Computed values

Calculations on MgZn3Sn2Si2O12 [R3] with DFT (PBEsol) yield an energy of mixing from Zn2SnSiO6 and Mg2SnSiO6 in the R3 structure of -2.038 meV/atom.